| Compound | Symmetry | System | Functional | Remark | Result |
|---|---|---|---|---|---|
| BeTe | F-43m | extrinsic stacking fault on (111), repeated every 52 Å | HSE06 on r2SCAN geometries | - | calculated reference band gap, defect-free bulk 2.690 eV |
| electron-impact dissociative attachment of IrOCl2 gas forming IrCl2 and O⁻ | - | - | B2GP-PLYP-D3(BJ)//ωB97X-D3(BJ) | not checked against measurements | thermodynamic energy threshold E<sub>thr</sub> at 0 K 3.21 eV |